amorphous In-Ga-Zn oxide (In:Ga:Zn = 1:1:2), O atom (bonded to 2 In and 2 Zn; 2.94 Å from the defect) at interstitial H (charge -1; as H on metal; nearest metals Ga at 1.7 Å, In at 1.9 Å, Zn at 2.8 Å, Zn at 2.9 Å and Zn at 3.2 Å) by r2SCAN (remark: not checked against measurements; a learned potential made the glass; usually not the lowest form at this charge; without the cell's charged background, about 0.2 eV higher per unit of positive charge; with the core hole its sign may differ) → O 1s binding energy shift without final-state effects, relative to the O average in the defect-free film -0.45 eV, initial-state contribution to the O 1s binding energy shift, referenced to the same atom with no defect present -0.15 eV
non-crystalline In–Ga–Zn oxide with [In]:[Ga]:[Zn] = 2:1:2, O atom (bonded to 2 In and 1 Ga; 3.07 Å from the defect) at interstitial H (charge -1; as H on metal; nearest metals In at 1.8 Å, In at 2.0 Å, Zn at 2.4 Å, Zn at 2.7 Å and In at 3.2 Å) by r2SCAN (remark: not checked against measurements; a learned potential made the glass; usually not the lowest form at this charge; without the cell's charged background, about 0.2 eV higher per unit of positive charge; with the core hole its sign may differ) → O 1s binding energy shift without final-state effects, relative to the O average in the defect-free film -0.20 eV, initial-state contribution to the O 1s binding energy shift, referenced to the same atom with no defect present -0.04 eV
non-crystalline In–Ga–Zn oxide with [In]:[Ga]:[Zn] = 2:1:3, O atom (bonded to 4 Zn; 3.70 Å from the defect) at an O vacancy with one H 3.7 Å away (charge +1; as H on metal; the missing O was bonded to 3 In and 2 Zn; the metals nearest to the vacant site are Zn at 2.2 Å, In at 2.2 Å, In at 2.3 Å, In at 2.5 Å and Zn at 2.5 Å) by r2SCAN (remark: not checked against measurements; a learned potential made the glass; without the cell's charged background, about 0.2 eV higher per unit of positive charge; with the core hole its sign may differ) → O 1s binding energy shift without final-state effects, relative to the O average in the defect-free film -0.28 eV, initial-state contribution to the O 1s binding energy shift, referenced to the same atom with no defect present -0.13 eV
amorphous Ga-Zn oxide (Ga:Zn = 5:1), O atom (bonded to 2 Ga and 1 Zn; 3.16 Å from the defect) at an O vacancy holding one H (charge -1; as H on metal; the missing O was bonded to 3 Ga; nearest metals Ga at 1.6 Å, Ga at 1.7 Å, Ga at 2.1 Å, Ga at 3.2 Å and Ga at 3.6 Å) by r2SCAN (remark: not checked against measurements; a learned potential made the glass; metals trap two of the electrons; without the cell's charged background, about 0.2 eV higher per unit of positive charge; with the core hole its sign may differ) → O 1s binding energy shift without final-state effects, relative to the O average in the defect-free film -0.20 eV, initial-state contribution to the O 1s binding energy shift, referenced to the same atom with no defect present -0.10 eV
non-crystalline Ga-Zn oxide of metal composition Ga:Zn = 1:5, O atom (bonded to 2 Ga and 1 Zn; 2.88 Å from the defect) at an O vacancy (charge +2; the missing O was bonded to 1 Ga and 3 Zn; nearest metals Zn at 2.2 Å, Zn at 2.4 Å, Zn at 2.8 Å, Ga at 2.9 Å and Ga at 3.1 Å) by r2SCAN (remark: not checked against measurements; a learned potential made the glass; includes a lasting rearrangement of the glass; without the cell's charged background, about 0.2 eV higher per unit of positive charge; with the core hole its sign may differ) → O 1s binding energy shift without final-state effects, relative to the O average in the defect-free film 0.27 eV, initial-state contribution to the O 1s binding energy shift, referenced to the same atom with no defect present 0.25 eV
non-crystalline In-Ga oxide of metal composition In:Ga = 1:2, O atom (bonded to 2 In and 1 Ga; 3.25 Å from the defect) at interstitial H (charge -1; as a hydroxyl; nearest metals Ga at 2.5 Å, In at 2.6 Å, Ga at 2.8 Å, In at 2.9 Å and Ga at 2.9 Å) by r2SCAN (remark: not checked against measurements; a learned potential made the glass; metals trap two of the electrons, and in HSE06 such forms are almost never as stable as charge +1; includes a lasting rearrangement of the glass; without the cell's charged background, about 0.2 eV higher per unit of positive charge; with the core hole its sign may differ) → O 1s binding energy shift without final-state effects, relative to the O average in the defect-free film -0.17 eV, initial-state contribution to the O 1s binding energy shift, referenced to the same atom with no defect present -0.23 eV
non-crystalline Ga-Zn oxide of metal composition Ga:Zn = 1:1, O atom (neighbours Ga at 1.85 Å (which has 4 O), Ga at 1.91 Å (4 O), Zn at 2.11 Å (4 O); 1.55 Å from the defect) at an O vacancy (charge +2; the missing O was bonded to 2 Ga and 2 Zn; nearest metals Ga at 1.8 Å, Ga at 2.0 Å, Zn at 2.1 Å, Zn at 2.6 Å and Zn at 3.4 Å) by r2SCAN (remark: not checked against measurements; a learned potential made the glass; without the cell's charged background, about 0.2 eV higher per unit of positive charge; with the core hole its sign may differ) → O 1s binding energy shift without final-state effects, relative to the O average in the defect-free film 0.63 eV, initial-state contribution to the O 1s binding energy shift, referenced to the same atom with no defect present 0.92 eV
non-crystalline In-Ga oxide of metal composition In:Ga = 2:1, O atom (bonded to 3 In; 3.28 Å from the defect) at an O vacancy (charge +2; the missing O was bonded to 4 In; nearest metals In at 2.3 Å, In at 2.3 Å, In at 2.5 Å, In at 2.7 Å and Ga at 3.8 Å) by r2SCAN (remark: not checked against measurements; a learned potential made the glass; without the cell's charged background, about 0.2 eV higher per unit of positive charge; with the core hole its sign may differ) → O 1s binding energy shift without final-state effects, relative to the O average in the defect-free film 0.05 eV, initial-state contribution to the O 1s binding energy shift, referenced to the same atom with no defect present 0.40 eV